Computed values

Task: estimate the r2SCAN+rVV10 result for the band of the Hf-N stretch of NH bonded to Hf and N (mixed with the skeletal bend at NH bonded to Hf and N; one mode per cell) at the reacting site after the step O-HfCl3* + N2H4 → O-HfCl2(NHNH2)* + HCl (earlier: HfCl4 binds at O-H and loses Cl as HCl) on alpha-cristobalite SiO2 (101) surface carrying 4.9 × 10¹⁴ single silanols/cm² (simulation cell of 1.6 nm²) (remark: such values missed their lab check in r2SCAN+rVV10; the product may have lower forms).
Answer: harmonic wavenumber 554 cm^-1 and ω_harm (D in place of H) 509 cm^-1

Q: What does one-shot HSE06 on r2SCAN+rVV10 orbitals and geometries give for a free-standing (110) film of 8 cation layers cut from monoclinic (P21/c) HfO2 (with 1 HF taken up on each face per 38 Å² cell) (remark: not checked against measurements)?
A: The surface energy γ (mean of both faces, relative to the crystal and free HF at 0 K) is 0.49 J/m2, the formation energy relative to monoclinic P21/c bulk and gas-phase HF at 0 K is 143.7 meV per cation and the binding energy per adsorbed HF relative to the pristine film (negative for favorable binding) is -2.433 eV.

Q: What does r2SCAN on r2SCAN+rVV10 geometries give for a surface Al atom (bonded to 6 Ni and 2 Al, and to O of the adsorbate; 0.2 Å above the adsorbate-free surface's top heavy atom) beside reacted MoOCl4 (split into Cl3MoO (on Al and Ni) and Cl (on Al and Ni)) on clean NiAl(110) (adsorbed at an areal density of 1.08/nm²) (remark: other products may be lower)?
A: The initial-state Bader charge of Al (no core hole) is 1.82 e and the final-state Bader charge of Al, including the core-hole charge is 0.53 e.

Q: What does ωB97M-V//ωB97X-D3(BJ) give for dissociative ionization of gaseous CF3CHO into CF2CHO + F⁺ + 2 e⁻ by electron impact (parent molecule: trifluoroacetaldehyde)?
A: The thermochemical threshold E_th(0 K) is 22.24 eV.

Q: What does LAK on r2SCAN geometries give for an O atom (bonded to 2 Ga and 1 Zn; 3.40 Å from the defect) at an O vacancy (charge 0; the missing O was bonded to 1 Ga and 2 Zn; nearest metals Ga at 1.5 Å, Zn at 1.6 Å, Zn at 2.0 Å, Ga at 3.1 Å and Zn at 3.6 Å) in amorphous Ga-Zn oxide (Ga:Zn = 1:2) (remark: such values missed their lab check; a learned potential made the glass; the sign means little, as η is near 1)?
A: The ¹⁷O quadrupole coupling constant (C_Q) is 3.31 MHz.

Task: estimate the DFT-r2SCAN result for an O atom (bonded to 2 In and 1 Ga; 2.64 Å from the defect) at an O vacancy holding one H (charge +1; as H on metal; the missing O was bonded to 1 In and 2 Ga; nearest metals Ga at 1.8 Å, Ga at 1.8 Å, In at 2.2 Å, Zn at 3.4 Å and In at 3.4 Å) in reduced-density amorphous InGaZnO4 (ρ = 5.53 g cm⁻³) (remark: such values missed their lab check; a learned potential made the glass).
Answer: ¹⁷O quadrupole coupling constant (C_Q) 5.21 MHz and electric field gradient asymmetry parameter 0.27

Task: estimate the DFT-HSE06 result for a Mg_Al center in wurtzite aluminium nitride (q = -1).
Answer: distance between Mg and its 3 nearest N neighbours 2.01 Å, spring constant along the Mg–N axis for each of the 3 nearest N atoms 6.9 eV/Å², Mg–N distance (4th nearest N atom) 2.04 Å and k_stretch(Mg–N) for the 4th nearest N 5.4 eV/Å²

Q: What does DFT-PBEsol give for Co-site S at the Σ11 symmetric tilt grain boundary with (113) boundary plane and [1-10] tilt axis in fluorite CoSi2 (area per solute atom of 0.94 nm²) (remark: not checked against measurements; the fracture surfaces are metastable)?
A: The Δ(2γ_int) per solute atom in the Rice-Wang model, solute at its most stable site on either fracture surface (negative = embrittling) is -1.99 eV.

Task: estimate the r2SCAN+rVV10 with PBEsol's Born charges and ε∞ result for perovskite SrHfO3 with 1 Sc for Hf and 1 interstitial H in 8 formula units (lowest arrangement found, stress-free, space group P1, pseudocubic axes a ≤ b ≤ c, single domain at 0 K and fixed strain) (remark: not checked against measurements).
Answer: c-axis large-signal dielectric constant κ for a ±1 MV/cm field swing 28.1, induced dipole moment per unit volume at 1 MV/cm along +c or −c, whichever is dielectrically stiffer 2.40 μC cm⁻², W_st at 1 MV/cm (along c, stiffer sense) 1.19 J/cm³, induced dipole moment per unit volume at 1 MV/cm along +c or −c, whichever is dielectrically softer 2.40 μC cm⁻² and energy stored per unit volume at 1 MV/cm with the field along c in the more easily polarised sense 1.21 J/cm³

Q: What does r2SCAN+rVV10//rev-vdW-DF2 give for the loss of one H atom from adsorbed CH3CHCH2 to the Mo(111) surface, leaving CH3CHCH* and H* (remark: the same calculation in rev-vdW-DF2 missed its lab check)?
A: The intrinsic activation energy of the surface step, from the adsorbed reactant is 0.70 eV and the E_TS − E(gas-phase reactant) is -1.07 eV.

Task: estimate the r2SCAN+rVV10 result for a free-standing (001) film of 6 cation layers cut from polar orthorhombic (Pca21) ZrO2 (polar axis c, 1×2 cell, with 2 × (OH⁻ added on the positive face and H⁺ added on the negative face), doped with 2 N for O and 1 O vacancy per 53 Å² cell, dopants in the middle layers) (remark: not checked against measurements; the doped film is only metastable; sensitive to the arrangement of H; its sign can depend on which middle layer the dopants took).
Answer: Δ[E_vac(+P face) − E_vac(−P face)] on doping 0.18 eV

Task: estimate the rev-vdW-DF2 result for atomic H adlayer on Si-terminated Mo3Si(110) (A = 1.35 nm²).
Answer: surface work function at 0.7 adsorbates/nm² 4.84 eV, Δq_Bader per adsorbate (mean, negative for electron gain) at 0.7 nm⁻² -0.31 e, surface work function at 14.8 adsorbates/nm² 5.22 eV, Δq_Bader per adsorbate (mean, negative for electron gain) at 14.8 nm⁻² -0.39 e, surface work function at 17.7 adsorbates/nm² 5.19 eV and Δq_Bader per adsorbate (mean, negative for electron gain) at 17.7 nm⁻² -0.43 e